Calculated properties

1. Sn_Al in CuAl2(001) (θ phase, Al termination, depth 4.7 Å): RPBE on rescaled rev-vdW-DF2 geometries (remark: the same calculation in rev-vdW-DF2 missed its lab check on pure metals) substitution energy referenced to solid α-Sn and solid Al 0.78 eV
2. Zn substituting for one Ir atom at a depth of 4.4 Å in Al/Ir-terminated IrAl(110): rev-vdW-DF2 (remark: this method missed its lab check on pure metals) Zn-for-Ir substitution energy vs. solid zinc and iridium 1.98 eV